DFT results

carbon-doped AlP (F-43m) with a dopant concentration of 3.8×10²⁰ atoms/cm³ (1.56% of the phosphorus replaced) (periodically doped with neutral impurities, r2SCAN cell parameters from before doping, excluding SOC) was studied in TASK on r2SCAN geometries (remark: the same calculation in HSE06 missed its lab check), where its optical effective mass (undoped host with as many holes in rigid bands) equals 0.618 m_e and its unscreened plasma energy (undoped host with as many holes in rigid bands) equals 0.921 eV.
Within PBEsol ΔSCF on r2SCAN+rVV10 geometries, a surface Al atom (bonded to 3 O, and to Cl of the adsorbate; 0.4 Å above the adsorbate-free surface's top heavy atom; Al-O 1.71 to 1.81 Å, Al-adsorbate Cl 2.23 Å) beside intact adsorbed SnCl4 on clean (0001)-oriented α-Al2O3 surface (0.73 nm⁻² coverage) (remark: its lab check passed, but had no case like this; partly dissociated, with a bond stretched by over 18%; at best metastable, as a reacted form is lower) is found to have a core-level Al 2p3/2 binding-energy shift (relative to the substrate's own line) of 0.22 eV.
Within r2SCAN + Kubo-Greenwood on PBEsol geometries, random substitution of molybdenum by nickel in Mo (#229) (defect-to-lattice-site ratio 12.0:100, frozen ions, orientationally averaged) is found to have a residual resistivity of 53.6 μΩ cm and a residual resistivity per defect concentration of 4.5 μΩ cm per % of sites.
Within LAK on r2SCAN geometries, an H atom (of a hydroxyl; nearest O at 0.998 and 1.75 Å; its O has Ga at 1.97 Å (which has 4 O), Ga at 1.98 Å (5 O), In at 2.42 Å (6 O)) at interstitial H (charge -1; as a hydroxyl; nearest metals Ga at 2.3 Å, Ga at 2.5 Å, Ga at 2.5 Å, Ga at 2.6 Å and In at 3.0 Å) in amorphous In-Ga oxide (In:Ga = 1:2) (remark: such values missed their lab check, which had only other elements; a learned potential made the glass; metals trap two of the electrons, and in HSE06 such forms are almost never as stable as charge +1; includes a lasting rearrangement of the glass) is found to have a quadrupole coupling C_Q of ²H of 0.196 MHz and a field-gradient asymmetry η of 0.08.